Computed values

## Pca2_1 Hf₀.₅Zr₀.₅O₂:(Y,Ce) with 12.5% Y and 6.25% Ce on the cation sublattice and 3.12% charge-compensating V_O on the O sublattice, at zero stress, single quasirandom Hf₁₃Zr₁₃Y₄Ce₂O₆₂ supercell without domain walls, tensor axes: 1 long axis, 3 along P (P = 0 in fluorite)
r2SCAN results
remark: not checked against measurements; the polar phase is strongly distorted; a more distorted form of the stress-free polar phase is lower
elastic constant C44: 70 GPa
elastic constant C55: 60 GPa
elastic constant C66: 79 GPa

## gaseous ZrMeF3, name: trifluoro(methyl)zirconium
ωB97M-V without VV10//ωB97X-D3(BJ) results
dipole moment: 1.05 D

## the gas-phase dissociative ionization e⁻ + Rh(PF3)3 → Rh(PF3)2⁺ + PF3 + 2 e⁻
ωB97M-V//ωB97X-D3(BJ) results
remark: not checked against measurements
thermochemical threshold energy at 0 K: 8.78 eV

## aqueous cleavage of the Al-N bond of [Al(OH)3-NH2]⁻ (a cluster model of AlN in an alkali) by F⁻, 1 M etchant, 3 more waters treated explicitly, bond from the metal to the incoming group forms first
PBE0-D3(BJ)/SMD//B3LYP-D4 results
remark: this method missed its lab check; the change with temperature is unreliable; continuum solvation is poor at so high a charge; the metal has fewer neighbors than in many solids, so may react far more easily than its film; the metal may hold too few waters; ωB97M-V's barriers on metals are below measured ones
log10 of the Eyring rate per bond in s⁻¹ (80 °C, 1 mol/L of etchant): 5.2

## aqueous-phase scission of the germanium–oxygen bond in GeCl(OH)₂-OGeH₃ (a molecular model for GeO₂) by H₃PO₄, 1 M etchant, 3 more waters treated explicitly, associative channel
PBE0-D3(BJ)/SMD//B3LYP-D4 results
remark: this method missed its lab check
Gibbs energy of the reactant complex relative to the separated reactants (25 °C): 6.8 kJ/mol
Gibbs energy of the first transition state relative to the separated reactants (Ge-O forms, 25 °C): 22.3 kJ/mol
Gibbs energy of the first intermediate relative to the separated reactants (adduct, 25 °C): 5.7 kJ/mol
Gibbs energy of the second transition state relative to the separated reactants (H transfer, 25 °C): 18.0 kJ/mol
Gibbs energy of the second intermediate relative to the separated reactants (adduct, 25 °C): 18.2 kJ/mol
Gibbs energy of the product complex relative to the separated reactants (25 °C): 30.5 kJ/mol

## Ru (space group P6₃/mmc, No. 194), randomly distributed substitutional Si on Ru sites, c = 6.2/100 per lattice site
PBEsol results
typical distance from Si to the nearest Si: 3.61 Å
typical distance from Si to the nearest Ru: 2.60 Å
typical distance from Ru to the nearest Ru: 2.60 Å

## amorphous Al₂O₃ film surface with an areal OH density of 7.2/nm², reaction MoCl5 → MoCl4* + Cl* at a full inhibitor layer of dichlorodimethylsilane (bound by SiMe2Cl2 + H* → SiC2H6Cl* + HCl; 3.6 per nm²), less one molecule per cell,, at a gas pressure of 10 Pa, in a 1.11 nm² simulation cell
transition-state theory on optB88-vdW//r²SCAN+rVV10 results
remark: not checked against measurements; in the adsorbed product the ligand only bridges to the surface; one patch of a glass that a learned potential made; the product can fall back, so it assumes a further step that takes 1 s; the slab has a lower form; with estimated vibrations
log10 of the net rate per site in s⁻¹, ignoring competing reactions (250 °C): -12.3
log10 of the net rate per site in s⁻¹, ignoring competing reactions (400 °C): -12.7
log10 of the net rate per site in s⁻¹, ignoring competing reactions (550 °C): -12.9

## oxygen interstitial (O_i) in a-In-Ga-Zn-O with In:Ga:Zn = 3:1:1, site whose relaxed geometry at charge 0 is a peroxide anion, cation neighbors In at 2.19 and 2.25 Å for one O, Zn at 2.05 Å and In at 2.23 Å for its partner
HSE06 results
remark: a learned potential made the glass; not checked against measurements, and a related check on crystals missed; a single hole may be bound too weakly; one site in one model; includes a lasting rearrangement of the glass
transition level below conduction band (-1/-2): 1.02 eV
transition level above valence band (-1/-2): 1.17 eV

## attack of aqueous F⁻ on the oxide of SiGe (modeled by the SiF₃-OGe(OH)₃ cluster) with rupture of the Si–O bond, 1 M etchant, 3 more waters treated explicitly, associative channel
ωB97M-V/SMD//B3LYP-D4 results
remark: this method missed its lab check
Gibbs energy barrier at 25 °C (largest rise from the reactants or any minimum reached first): 40.4 kJ/mol
log10 of the Eyring rate per bond in s⁻¹ (25 °C, 1 mol/L of etchant): 5.7

## low-density amorphous structure of InGaZnO₄ at 4.75 grams per cubic centimetre, O atom (bonded to 2 In, 1 Ga and 1 Zn; to 2 In and 1 Ga without the defect; 3.58 Å from the defect) at interstitial H (charge +1; as a hydroxyl; nearest metals In at 2.6 Å, In at 2.7 Å, Zn at 3.0 Å, Zn at 3.6 Å and Zn at 3.8 Å)
HSE06 on r²SCAN geometries results
remark: such values missed their lab check; a learned potential made the glass
quadrupole coupling C_Q of ¹⁷O: -3.84 MHz

## monoclinic (P21/c) HfO2 with Ba on 3.12% of the cation sites and compensating vacancies on 1.56% of the O sites, clamped to the polar phase's (111) plane at +3% biaxial strain, in its own lowest orientation, one quasi-random Hf31BaO63 cell
PBEsol results
remark: not checked against measurements
shortest edge of the pseudocubic cell: 4.968 Å
middle edge of the pseudocubic cell: 5.147 Å
longest edge of the pseudocubic cell: 5.331 Å

## the reaction SiCl2OH* → SiClOH* + Cl* on Mo/Si-terminated tetragonal MoSi2(110)
r²SCAN+rVV10//rev-vdW-DF2 results
remark: not checked against measurements
reaction energy (each species adsorbed separately): -0.11 eV

## gas-phase reaction Sb(iPr)3 → Sb(iPr)2 + iPr
a collision-limit estimate on ωB97M(2)//PBE0-D3(BJ) results
remark: not checked against measurements
log10 of an upper bound on the high-pressure rate constant in s⁻¹ (200 °C): -4.7
log10 of an upper bound on the high-pressure rate constant in s⁻¹ (300 °C): -0.3
log10 of an upper bound on the high-pressure rate constant in s⁻¹ (400 °C): 2.7

## otherwise H-covered Si(001)-2×1, with its top two layers of Ge, reaction Cl* + H* → HCl(g) (recombinative desorption) at the two atoms of one dimer (Ge-Cl and Ge-H), surface supercell of 2.36 nm²
rev-vdW-DF2//r²SCAN+rVV10 results
remark: r2SCAN+rVV10 missed its lab check on barriers
activation barrier: 1.53 eV
reverse barrier (from the adsorbed products): 0.06 eV
overall barrier (largest rise from any state to a later one, desorption included): 1.73 eV

## Al3Y (space group P63/mmc), interstitial Y
PBEsol + transition-state theory with r²SCAN vibrations results
remark: the same calculation in r2SCAN missed its lab check on diffusion in compounds; a lower path may exist
log10 of the defect's own diffusion coefficient in cm²/s at 300 °C (along c): -15.2

## hydroxylated monoclinic ZrO2(-111), with 2.3 terminal OH, 2.3 bridging OH and 2.3 H2O per nm², reaction O-H* + SiMe3(NMe2) → O-SiMe3* + HNMe2 (first ligand exchange), 1.33 nm² cell
r²SCAN+rVV10 results
change in the cell's outward dipole (after the step, with any gaseous product gone, from the surface before the step): 0.19 e Å

## a (001) superlattice of anatase TiO2 and GeO2, 3 and 1 cation planes in turn, stress-free, space group P-4m2
HSE06 on r²SCAN+rVV10 geometries results
remark: not checked against measurements
theoretical band gap: 3.6 eV

## pair of neutral Ni and Rh atoms in vacuum, lowest-lying state found, unrestricted orbitals
scalar-relativistic Hartree-Fock results
remark: unlike r2SCAN's
net number of unpaired spins (1.2 Å apart): 3
net number of unpaired spins (1.3 Å apart): 3
net number of unpaired spins (1.4 Å apart): 3

## hydrogen interstitial (H_i) in a-In-Ga-Zn-O with In:Ga:Zn = 1:3:2, site mean
HSE06 + transition-state theory with r²SCAN prefactors results
remark: a learned potential made the glass; not checked against measurements; in r2SCAN it would probably ionise first at some sites
log10 of the lowest-barrier hop's rate per second (charge -1, H moves among the metals, at 100 °C): 2.2
log10 of the lowest-barrier hop's rate per second (charge -1, H moves among the metals, at 250 °C): 5.2
log10 of the lowest-barrier hop's rate per second (charge -1, H moves among the metals, at 400 °C): 6.7

## gas-phase ion-pair formation e⁻ + GeCl3(NEtMe) → GeCl2(NEtMe)⁺ + Cl⁻ + e⁻
ωB97M-V//ωB97X-D3(BJ) results
remark: not checked against measurements
thermochemical threshold energy at 0 K: 7.50 eV

## the reaction N(CH3)3* + O* → CH3N(CH2)CH3* + OH* on W(110)
harmonic transition-state theory on r²SCAN+rVV10//rev-vdW-DF2 results
remark: the same calculation in rev-vdW-DF2 missed its lab check on barriers
log10 of the forward rate constant in s⁻¹ (200 °C, per site at unit coverages): -1.9
log10 of the forward rate constant in s⁻¹ (300 °C, per site at unit coverages): 0.6
log10 of the forward rate constant in s⁻¹ (400 °C, per site at unit coverages): 2.4
log10 of the backward rate constant in s⁻¹ (300 °C, per site at unit coverages): 3.3

## amorphous oxide with a metal composition of In:Ga:Zn = 1:1:2, O atom (bonded to 1 In, 1 Ga and 2 Zn; 3.53 Å from the defect) at interstitial H (charge +1; as a hydroxyl; nearest metals Zn at 2.5 Å, Zn at 2.6 Å, In at 2.8 Å, Zn at 2.8 Å and Zn at 2.9 Å)
r2SCAN results
remark: such values missed their lab check; a learned potential made the glass; the sign means little, as η is near 1
quadrupole coupling C_Q of ¹⁷O: -2.59 MHz
field-gradient asymmetry η: 0.94

## phosphosilicate glass (PSG) with P:Si = 1:8 (Si₃₂P₄O₇₄ model), reaction P-O + HF → P-F + H-O of one molecule with one P-O bond, attack on P bonded to 4 O, cleaving one 1.59 Å bond to O that bridges 2 P at 132°, site chosen for low product energy
r²SCAN+rVV10 results
remark: the glass is a bond-switching model
zero-point correction to the energy of the molecule beside the bond before it reacts (relative to the free gas and the empty glass): 0.08 eV
zero-point correction to the reaction energy (from the free gas and the empty glass): 0.11 eV

## electron-impact polar dissociation of Ag(OH) gas to OH⁻ + Ag⁺
r²SCAN-D4//ωB97X-D3(BJ) results
remark: not checked against measurements
thermochemical threshold energy at 0 K: 8.49 eV

## F⁻-induced Si–N bond scission in Si(NH₂)₂F-NHSiH₃ (a cluster representing silicon nitride) in water, no further explicit waters, etchant at 1 mol/L, associative path
DLPNO-CCSD(T)/CBS//B3LYP-D4 plus ωB97M-V/SMD solvation results
remark: this method missed its lab check; the change with temperature is unreliable; with so few waters the separated reactants lie too high, so the etchant seems too reactive; ωB97M-V's Si-N barriers are far below those from measured etch rates
log10 of the Eyring rate per bond in s⁻¹ (80 °C, 1 mol/L of etchant): -5.5

## N–O bond cleavage in adsorbed NO on Ir(111), leaving N* and O*
rev-vdW-DF2 results
N-O distance in the transition state (breaking bond): 1.87 Å
magnitude of the transition state's imaginary frequency (rigid slab): 420 cm-1
net Bader charge on the adsorbate in the transition state: -1.01 e
zero-point correction to the forward barrier: -0.06 eV

## Zr(NMe2)4 adsorbed on bare Ta(110), coverage 0.81 per nm², intact
r²SCAN+rVV10 results
deformation energy of the surface: 0.76 eV
deformation energy of the adsorbate: 1.62 eV
interaction energy of the deformed adsorbate and surface: -6.05 eV
nonlocal dispersion term of the adsorption energy: -1.25 eV

## gaseous ReOF5, name: pentafluorooxorhenium
B2GP-PLYP-D3(BJ)//ωB97X-D3(BJ) results
remark: not checked against measurements
vertical ionization energy: 14.81 eV
adiabatic ionization energy: 12.89 eV
vertical electron affinity: 3.88 eV
adiabatic electron affinity: 4.32 eV
anion vertical detachment energy: 4.63 eV

## supported Co_6 cluster on a single layer of WS₂
r²SCAN+rVV10 results
remark: this method missed its lab check; reactions weren't searched for, so a lower one may exist
energy of a form that breaks surface bonds, relative to the lowest intact form: -0.31 eV

## the gas-phase reaction LaEt3 → LaEt2 + Et
a collision-limit estimate on ωB97M-V//PBE0-D3(BJ) results
remark: not checked against measurements
log10 of an upper bound on the high-pressure rate constant in s⁻¹ (200 °C): -9.9
log10 of an upper bound on the high-pressure rate constant in s⁻¹ (300 °C): -4.7
log10 of an upper bound on the high-pressure rate constant in s⁻¹ (400 °C): -1.0

## monoclinic (P21/c) Hf0.5Zr0.5O2 with Lu on 12.5% of the cation sites and Nb on 12.5% of the cation sites, stress-free, one quasi-random Hf12Zr12Lu4Nb4O64 cell
r²SCAN+rVV10 results
density: 7.988 g/cm³
effective polar phonon frequency: 337 cm-1

## elementary step CH₂CN* + * → CHCN* + H* on CoSi₂(111) with Si termination
harmonic transition-state theory on optB88-vdW//rev-vdW-DF2 results
remark: the same calculation in rev-vdW-DF2 missed its lab check on barriers
log10 of the forward rate constant in s⁻¹ (200 °C): 4.9
log10 of the forward rate constant in s⁻¹ (300 °C): 6.5
log10 of the forward rate constant in s⁻¹ (400 °C): 7.7
log10 of the backward rate constant in s⁻¹ (300 °C, per site at unit coverages): 6.8